First-principles data

compound & case & method & remark & result \\
\hline
short-circuited TiN(111)/ZrO$_2$(001)/TiN(111) capacitor with a polar Pca2_1 film and Ti-terminated electrodes & 8 cation planes thick, rock-salt TiN strained to fit the film, abrupt single-domain model, polarization counted from cubic fluorite, with 1/2 F added for each outermost cation at its top interface, polarized away from the top interface & RPBE on r²SCAN+rVV10 geometries & the same calculation in HSE06 missed its lab check; a band edge is near the Fermi level in r2SCAN+rVV10, so carriers may spill into the film; electrons in the film probably pin an interface's barrier & electron barrier height for polarization directed away from the interface 0.65 eV; electron Schottky barrier height with polarization pointing toward the interface 0.22 eV; hole barrier height for polarization directed away from the interface 3.32 eV; Schottky barrier for holes Φ$_{Bp}$ (P toward the contact) 3.75 eV \\
PbZr$_{0.5}$Ti$_{0.5}$O$_3$(001) thin-film capacitor (polar tetragonal P4mm phase) with Co-terminated CoAl(001) electrodes at zero bias (short circuit) & 16 cation planes thick, ending in (Zr,Ti)O2 below and PbO above, ordered alloy, CsCl-type CoAl strained to fit the film, abrupt single-domain model, polarized toward the top interface & RPBE on r²SCAN+rVV10 geometries & the same calculation in HSE06 missed its lab check; sensitive to spin; a band edge may be pinned at the Fermi level & electron barrier height for polarization directed away from the interface 1.20 eV; electron Schottky barrier height with polarization pointing toward the interface 0.30 eV; hole barrier height for polarization directed away from the interface 1.31 eV; Schottky barrier for holes Φ$_{Bp}$ (P toward the contact) 2.20 eV \\
a shorted capacitor of wurtzite Al0.67Sc0.33N (0001) between Ru(0001) electrodes & 8 cation planes thick, ordered alloy with zigzag chains of the rarer cation, hcp Ru strained to fit the film, abrupt single-domain model, with 2/3 N added for each outermost cation at its top interface, polarized away from the top interface & PBEsol on r²SCAN+rVV10 geometries & the same calculation in HSE06 missed its lab check & electron barrier height for polarization directed away from the interface 2.03 eV; electron Schottky barrier height with polarization pointing toward the interface 1.32 eV; hole barrier height for polarization directed away from the interface 0.61 eV; Schottky barrier for holes Φ$_{Bp}$ (P toward the contact) 1.32 eV \\
wurtzite Al$_{0.67}$Sc$_{0.33}$N(0001) capacitor with short-circuited W(110) electrodes & 10 cation monolayers, alloy ordered with zigzag chains of the minor cation, misfit taken up by straining the bcc W, atomically abrupt interfaces, no domain walls & PBEsol on r²SCAN+rVV10 geometries & the same calculation in HSE06 missed its lab check & electron barrier height for polarization directed away from the interface 0.75 eV; electron Schottky barrier height with polarization pointing toward the interface 1.22 eV; hole barrier height for polarization directed away from the interface 2.10 eV; Schottky barrier for holes Φ$_{Bp}$ (P toward the contact) 1.63 eV \\
short-circuited IrO$_2$(100)/Hf$_{0.5}$Zr$_{0.5}$O$_2$(001)/IrO$_2$(100) capacitor with a polar Pca2_1 film and O-terminated electrodes & 8 cation planes thick, ordered alloy, rutile IrO2 strained to fit the film, abrupt single-domain model, polarization counted from cubic fluorite, with 1/2 O added and 1/2 H added for each outermost cation at its top interface, polarized toward the top interface & TASK on r²SCAN+rVV10 geometries & the same calculation in HSE06 missed its lab check; sensitive to spin & electron barrier height for polarization directed away from the interface 4.22 eV; electron Schottky barrier height with polarization pointing toward the interface 4.37 eV; hole barrier height for polarization directed away from the interface 1.14 eV; Schottky barrier for holes Φ$_{Bp}$ (P toward the contact) 0.99 eV \\
short-circuited Ag/PbTiO$_3$/Ag heterostructure (tetragonal P4mm film, all layers (001)-oriented) & monodomain ferroelectric of 16 cation planes, TiO$_2$ facing the bottom electrode and PbO the top, fcc Ag epitaxially strained to it, atomically sharp interfaces, up-polarized after the down state reversed spontaneously & PBEsol with a finer k-mesh on r²SCAN+rVV10 geometries & the same calculation in HSE06 missed its lab check; the electrode is strained by up to 5.0%; sensitive to the k-mesh; a band edge is near the Fermi level in r2SCAN+rVV10, so carriers may spill into the film & electron barrier height for polarization directed away from the interface 1.04 eV; electron Schottky barrier height with polarization pointing toward the interface 0.14 eV; hole barrier height for polarization directed away from the interface 0.61 eV; Schottky barrier for holes Φ$_{Bp}$ (P toward the contact) 1.51 eV \\
shorted metal-ferroelectric-metal structure of Pca2_1 ZrO$_2$(111) with Co(0001) as top and bottom electrodes & 6 cation monolayers, misfit taken up by straining the hcp Co, atomically abrupt interfaces, no domain walls, polarization referred to the cubic fluorite structure & r²SCAN+rVV10 & the same calculation in HSE06 missed its lab check; an electrode reconstructed & electron barrier height for polarization directed away from the interface 1.38 eV; electron Schottky barrier height with polarization pointing toward the interface 1.43 eV; hole barrier height for polarization directed away from the interface 2.99 eV; Schottky barrier for holes Φ$_{Bp}$ (P toward the contact) 2.94 eV \\
short-circuited Rh/PbTiO$_3$/Rh heterostructure (tetragonal P4mm film, all layers (001)-oriented) & 16 cation planes, TiO$_2$/PbO terminated (bottom/top), fcc Rh electrodes strained to the film, abrupt monodomain model, P pointing toward the top interface & RPBE on r²SCAN+rVV10 geometries & the same calculation in HSE06 missed its lab check & electron barrier height for polarization directed away from the interface 0.75 eV; electron Schottky barrier height with polarization pointing toward the interface 0.74 eV; hole barrier height for polarization directed away from the interface 1.03 eV; Schottky barrier for holes Φ$_{Bp}$ (P toward the contact) 1.04 eV \\
a shorted capacitor of tetragonal (P4mm) PbZr0.5Ti0.5O3 (001) between Pd(001) electrodes & 17 cation planes thick, ending in (Zr,Ti)O2, ordered alloy, fcc Pd strained to fit the film, abrupt single-domain model & TASK on r²SCAN+rVV10 geometries & the same calculation in HSE06 missed its lab check; sensitive to spin & electron barrier height for polarization directed away from the interface 2.06 eV; electron Schottky barrier height with polarization pointing toward the interface 0.68 eV; hole barrier height for polarization directed away from the interface 1.36 eV; Schottky barrier for holes Φ$_{Bp}$ (P toward the contact) 2.74 eV \\
wurtzite-type Al$_{0.86}$Sc$_{0.14}$N(0001) capacitor with Ta-terminated TaN(111) electrodes at zero bias & thickness = 8 cation planes, lower-concentration cation in ordered zigzag chains, misfit strain applied to the rock-salt TaN electrodes, abrupt interfaces and a single domain assumed & PBEsol on r²SCAN+rVV10 geometries & the same calculation in HSE06 missed its lab check; an electrode reconstructed & electron barrier height for polarization directed away from the interface 1.51 eV; electron Schottky barrier height with polarization pointing toward the interface 1.68 eV; hole barrier height for polarization directed away from the interface 1.85 eV; Schottky barrier for holes Φ$_{Bp}$ (P toward the contact) 1.68 eV \\
shorted metal-ferroelectric-metal structure of Pca2_1 ZrO$_2$(001) with W(110) as top and bottom electrodes & 8 cation planes thick, bcc W strained to fit the film, abrupt single-domain model, polarization counted from cubic fluorite, with 1/2 O added and 1/2 H added for each outermost cation at its top interface, polarized toward the top interface & PBEsol on r²SCAN+rVV10 geometries & the same calculation in HSE06 missed its lab check & electron barrier height for polarization directed away from the interface 1.30 eV; electron Schottky barrier height with polarization pointing toward the interface 1.11 eV; hole barrier height for polarization directed away from the interface 2.56 eV; Schottky barrier for holes Φ$_{Bp}$ (P toward the contact) 2.75 eV \\
a shorted capacitor of wurtzite Al0.67Sc0.33N (0001) between Ti-ended TiN(111) electrodes & 8 cation planes thick, ordered alloy with zigzag chains of the rarer cation, rock-salt TiN strained to fit the film, single domain, with 1/3 O added for each outermost cation at its top interface, polarized away from the top interface & TASK on r²SCAN+rVV10 geometries & the same calculation in HSE06 missed its lab check; the electrode is strained by up to 5.6%; an interface reacted; sensitive to spin; carriers spilled into the film in r2SCAN+rVV10, so barriers and fields reflect a pinned band edge, not the interface & electron barrier height for polarization directed away from the interface -0.09 eV; electron Schottky barrier height with polarization pointing toward the interface 2.12 eV; hole barrier height for polarization directed away from the interface 4.18 eV; Schottky barrier for holes Φ$_{Bp}$ (P toward the contact) 1.97 eV \\
ferroelectric orthorhombic (Pca2_1) Hf$_{0.5}$Zr$_{0.5}$O$_2$ (001) film sandwiched between short-circuited LaO-terminated LaNiO$_3$(001) electrodes & 8 cation planes thick, ordered alloy, cubic perovskite LaNiO3 strained to fit the film, abrupt single-domain model, polarization counted from cubic fluorite & r²SCAN+rVV10 & the same calculation in HSE06 missed its lab check; the electrode is strained by up to 6.2%; an electrode reconstructed & electron barrier height for polarization directed away from the interface 2.95 eV; electron Schottky barrier height with polarization pointing toward the interface 2.57 eV; hole barrier height for polarization directed away from the interface 1.62 eV; Schottky barrier for holes Φ$_{Bp}$ (P toward the contact) 2.00 eV \\
a shorted capacitor of wurtzite Zn0.67Mg0.33O (0001) between Au(111) electrodes & 8 cation planes thick, ordered alloy with zigzag chains of the rarer cation, fcc Au strained to fit the film, abrupt single-domain model & HSE06 band edges on the r²SCAN+rVV10 line-up & this method missed its lab check; an electrode reconstructed & electron barrier height for polarization directed away from the interface 1.56 eV; electron Schottky barrier height with polarization pointing toward the interface 0.92 eV; hole barrier height for polarization directed away from the interface 1.91 eV; Schottky barrier for holes Φ$_{Bp}$ (P toward the contact) 2.55 eV \\
short-circuited Cu/PbTiO$_3$/Cu heterostructure (tetragonal P4mm film, all layers (001)-oriented) & 16 cation planes, TiO$_2$/PbO terminated (bottom/top), fcc Cu electrodes strained to the film, abrupt monodomain model, P pointing toward the top interface & PBEsol on r²SCAN+rVV10 geometries & the same calculation in HSE06 missed its lab check; the electrode is strained by up to 8.7%; a band edge is near the Fermi level in r2SCAN+rVV10, so carriers may spill into the film & electron barrier height for polarization directed away from the interface 0.82 eV; electron Schottky barrier height with polarization pointing toward the interface 0.14 eV; hole barrier height for polarization directed away from the interface 0.85 eV; Schottky barrier for holes Φ$_{Bp}$ (P toward the contact) 1.53 eV \\
short-circuited capacitor of tetragonal P4mm BaTiO$_3$ (001) between a SrO-terminated SrRuO$_3$(001) bottom electrode and a SrO-terminated SrMoO$_3$(001) top electrode & 17 cation planes thick, ending in TiO2, cubic perovskite SrRuO3 and cubic perovskite SrMoO3 strained to fit the film, abrupt single-domain model, polarized away from the top interface, reached by spontaneous reversal from the opposite polarity & spin-polarized r²SCAN+rVV10 on geometries relaxed without spin & the same calculation in HSE06 missed its lab check; sensitive to the k-mesh; sensitive to spin; a band edge is near the Fermi level in r2SCAN+rVV10, so carriers may spill into the film & electron barrier height for polarization directed away from the interface 0.28 eV; electron Schottky barrier height with polarization pointing toward the interface 0.03 eV; hole barrier height for polarization directed away from the interface 1.95 eV; Schottky barrier for holes Φ$_{Bp}$ (P toward the contact) 2.19 eV \\
short-circuited RuO$_2$(100)/Hf$_{0.5}$Zr$_{0.5}$O$_2$(001)/RuO$_2$(100) capacitor with a polar Pca2_1 film and O-terminated electrodes & 8 cation planes thick, ordered alloy, rutile RuO2 strained to fit the film, abrupt single-domain model, polarization counted from cubic fluorite, with 1/2 O removed and 1/2 N added for each outermost cation at its top interface, polarized away from the top interface & PBEsol on r²SCAN+rVV10 geometries & the same calculation in HSE06 missed its lab check; an electrode reconstructed; sensitive to spin & electron barrier height for polarization directed away from the interface 2.50 eV; electron Schottky barrier height with polarization pointing toward the interface 1.61 eV; hole barrier height for polarization directed away from the interface 1.52 eV; Schottky barrier for holes Φ$_{Bp}$ (P toward the contact) 2.41 eV \\
shorted metal-ferroelectric-metal structure of Pca2_1 HfO$_2$(001) with Mo(110) as top and bottom electrodes & 8 cation planes thick, bcc Mo strained to fit the film, abrupt single-domain model, polarization counted from cubic fluorite, with 1/2 O removed and 1/2 N added for each outermost cation at its top interface, polarized away from the top interface & PBEsol on r²SCAN+rVV10 geometries & the same calculation in HSE06 missed its lab check & electron barrier height for polarization directed away from the interface 1.81 eV; electron Schottky barrier height with polarization pointing toward the interface 2.06 eV; hole barrier height for polarization directed away from the interface 2.59 eV; Schottky barrier for holes Φ$_{Bp}$ (P toward the contact) 2.33 eV \\
(001)-oriented monoclinic P21/c ZrO$_2$ between two O-ended IrO$_2$(100) electrodes, short-circuited & 8 cation planes thick, clamped to the polar phase's lattice, twofold axis a along the polar phase's long axis, rutile IrO2 strained to fit the film, single domain & PBEsol on r²SCAN+rVV10 geometries & the same calculation in HSE06 missed its lab check; an electrode reconstructed & mean of the top- and bottom-electrode barrier heights for electrons 1.67 eV; average p-type Schottky barrier height of the two interfaces 1.96 eV \\
PbZr$_{0.5}$Ti$_{0.5}$O$_3$(001) thin-film capacitor (polar tetragonal P4mm phase) with Rh-terminated RhAl(001) electrodes at zero bias (short circuit) & 16 cation planes thick, ending in (Zr,Ti)O2 below and PbO above, ordered alloy, CsCl-type RhAl strained to fit the film, abrupt single-domain model, polarized toward the top interface & LDA on r²SCAN+rVV10 geometries & the same calculation in HSE06 missed its lab check; the electrode is strained by up to 5.2% & electron barrier height for polarization directed away from the interface 1.23 eV; electron Schottky barrier height with polarization pointing toward the interface 0.79 eV; hole barrier height for polarization directed away from the interface 1.11 eV; Schottky barrier for holes Φ$_{Bp}$ (P toward the contact) 1.55 eV \\
wurtzite-type Al$_{0.86}$B$_{0.14}$N(0001) capacitor with V-terminated VN(111) electrodes at zero bias & 8-cation-layer film, minority cations ordered in zigzag chains, rocksalt VN electrodes strained to the film lattice, monodomain & PBEsol on r²SCAN+rVV10 geometries & the same calculation in HSE06 missed its lab check; an interface reacted; sensitive to spin & electron barrier height for polarization directed away from the interface 1.84 eV; electron Schottky barrier height with polarization pointing toward the interface 2.05 eV; hole barrier height for polarization directed away from the interface 2.58 eV; Schottky barrier for holes Φ$_{Bp}$ (P toward the contact) 2.37 eV \\
short-circuited capacitor of tetragonal P4mm PbZr$_{0.5}$Ti$_{0.5}$O$_3$(001) with TiC(001) electrodes & 17 cation planes thick, ending in (Zr,Ti)O2, ordered alloy, rock-salt TiC strained to fit the film, abrupt single-domain model & PBEsol on r²SCAN+rVV10 geometries & the same calculation in HSE06 missed its lab check; the electrode is strained by up to 7.7%; carriers spilled into the film in r2SCAN+rVV10, so barriers and fields reflect a pinned band edge, not the interface & electron barrier height for polarization directed away from the interface 0.89 eV; electron Schottky barrier height with polarization pointing toward the interface -0.20 eV; hole barrier height for polarization directed away from the interface 1.52 eV; Schottky barrier for holes Φ$_{Bp}$ (P toward the contact) 2.61 eV \\
wurtzite-type Al$_{0.86}$B$_{0.14}$N(0001) capacitor with N-terminated TiN(111) electrodes at zero bias & 8-cation-layer film, minority cations ordered in zigzag chains, rocksalt TiN electrodes strained to the film lattice, monodomain & TASK on r²SCAN+rVV10 geometries & the same calculation in HSE06 missed its lab check; an electrode reconstructed; an interface reacted & electron barrier height for polarization directed away from the interface 4.40 eV; electron Schottky barrier height with polarization pointing toward the interface 4.43 eV; hole barrier height for polarization directed away from the interface 1.75 eV; Schottky barrier for holes Φ$_{Bp}$ (P toward the contact) 1.72 eV \\
shorted metal-ferroelectric-metal structure of Pca2_1 Hf$_{0.5}$Zr$_{0.5}$O$_2$(001) with W(110) as top and bottom electrodes & 8 cation planes thick, ordered alloy, bcc W strained to fit the film, abrupt single-domain model, polarization counted from cubic fluorite, with Mo in place of all the outermost cations and 1 O added for each outermost cation at its top interface, polarized away from the top interface & TASK on r²SCAN+rVV10 geometries & the same calculation in HSE06 missed its lab check; sensitive to spin & electron barrier height for polarization directed away from the interface 2.64 eV; electron Schottky barrier height with polarization pointing toward the interface 2.41 eV; hole barrier height for polarization directed away from the interface 2.73 eV; Schottky barrier for holes Φ$_{Bp}$ (P toward the contact) 2.96 eV \\
a shorted capacitor of tetragonal (P4mm) PbTiO3 (001) on SrO-ended SrRuO3(001) and under Ag(001) & 17 cation planes thick, ending in TiO2, cubic perovskite SrRuO3 and fcc Ag strained to fit the film, abrupt single-domain model, polarized away from the top interface & RPBE on r²SCAN+rVV10 geometries & the same calculation in HSE06 missed its lab check; the top electrode is strained by up to 5.0%; sensitive to the k-mesh; carriers spilled into the film in r2SCAN+rVV10, so barriers and fields reflect a pinned band edge, not the interface & electron barrier height for polarization directed away from the interface 0.78 eV; electron Schottky barrier height with polarization pointing toward the interface -0.37 eV; hole barrier height for polarization directed away from the interface 0.93 eV; Schottky barrier for holes Φ$_{Bp}$ (P toward the contact) 2.08 eV \\
wurtzite AlN(0001) capacitor with short-circuited Pt(111) electrodes & 8 cation planes thick, fcc Pt strained to fit the film, abrupt single-domain model, with 1/3 N removed and 1/3 O added for each outermost cation at its top interface, polarized away from the top interface & HSE06 band edges on the r²SCAN+rVV10 line-up & this method missed its lab check; an electrode reconstructed & electron barrier height for polarization directed away from the interface 3.48 eV; electron Schottky barrier height with polarization pointing toward the interface 3.61 eV; hole barrier height for polarization directed away from the interface 2.20 eV; Schottky barrier for holes Φ$_{Bp}$ (P toward the contact) 2.07 eV \\
shorted capacitor of wurtzite Al0.67Sc0.33N (0001) on Pt(111) and under Hf-ended HfN(111) & 8 cation planes thick, ordered alloy with zigzag chains of the rarer cation, fcc Pt and rock-salt HfN strained to fit the film, abrupt single-domain model, polarized away from the top interface & PBEsol on r²SCAN+rVV10 geometries & the same calculation in HSE06 missed its lab check & electron barrier height for polarization directed away from the interface 0.70 eV; electron Schottky barrier height with polarization pointing toward the interface 1.93 eV; hole barrier height for polarization directed away from the interface 2.21 eV; Schottky barrier for holes Φ$_{Bp}$ (P toward the contact) 0.98 eV \\
Pca2_1 Hf$_{0.5}$Zr$_{0.5}$O$_2$(111) ferroelectric capacitor with Pt(111) electrodes under short-circuit boundary conditions & 6 cation planes thick, ordered alloy, fcc Pt strained to fit the film, abrupt single-domain model, polarization counted from cubic fluorite, with Al in place of all the outermost cations and 1/2 O removed for each outermost cation at its top interface, polarized toward the top interface & r²SCAN+rVV10 & the same calculation in HSE06 missed its lab check; an electrode reconstructed & electron barrier height for polarization directed away from the interface 2.44 eV; electron Schottky barrier height with polarization pointing toward the interface 2.90 eV; hole barrier height for polarization directed away from the interface 2.17 eV; Schottky barrier for holes Φ$_{Bp}$ (P toward the contact) 1.71 eV \\
short-circuited TiN(110)/Hf$_{0.5}$Zr$_{0.5}$O$_2$(001)/TiN(110) capacitor with a ferroelectric Pca2_1 film & 8 cation layers, ordered alloy, rock-salt TiN strained to match the film, abrupt interfaces, single domain, polarization referenced to cubic fluorite & RPBE on r²SCAN+rVV10 geometries & the same calculation in HSE06 missed its lab check & electron Schottky barrier height with polarization pointing toward the interface 0.53 eV \\
a shorted capacitor of wurtzite ZnO (0001) between Zr-ended ZrN(111) electrodes & 8 cation planes thick, rock-salt ZrN strained to fit the film, single domain & RPBE on r²SCAN+rVV10 geometries & the same calculation in HSE06 missed its lab check; an interface reacted; sensitive to the k-mesh; a band edge is near the Fermi level in r2SCAN+rVV10, so carriers may spill into the film & electron barrier height for polarization directed away from the interface -0.24 eV; electron Schottky barrier height with polarization pointing toward the interface -0.28 eV; hole barrier height for polarization directed away from the interface 1.16 eV; Schottky barrier for holes Φ$_{Bp}$ (P toward the contact) 1.19 eV \\
shorted metal-ferroelectric-metal structure of Pca2_1 Hf$_{0.5}$Zr$_{0.5}$O$_2$(001) with Mo(110) as top and bottom electrodes & thickness 8 cation planes, ordered alloy, bcc Mo electrodes strained onto the film, abrupt single-domain, P with respect to cubic fluorite, top interface with its first electrode layer replaced by Ti, P directed toward the top & TASK on r²SCAN+rVV10 geometries & the same calculation in HSE06 missed its lab check; a band edge is near the Fermi level in r2SCAN+rVV10, so carriers may spill into the film; electrons in the film probably pin an interface's barrier & electron barrier height for polarization directed away from the interface 1.74 eV; electron Schottky barrier height with polarization pointing toward the interface 0.40 eV; hole barrier height for polarization directed away from the interface 3.57 eV; Schottky barrier for holes Φ$_{Bp}$ (P toward the contact) 4.91 eV \\
shorted metal-ferroelectric-metal structure of Pca2_1 Hf$_{0.5}$Zr$_{0.5}$O$_2$(001) with Ag(110) as top and bottom electrodes & 8-cation-layer film, cation-ordered, fcc Ag electrodes strained to the film's lattice, monodomain, sharp interfaces, polarization referenced to the cubic fluorite phase & HSE06 band edges on the r²SCAN+rVV10 line-up & this method missed its lab check; the electrode is strained by up to 6.8%; an electrode reconstructed & electron barrier height for polarization directed away from the interface 3.14 eV; electron Schottky barrier height with polarization pointing toward the interface 2.67 eV; hole barrier height for polarization directed away from the interface 2.65 eV; Schottky barrier for holes Φ$_{Bp}$ (P toward the contact) 3.13 eV \\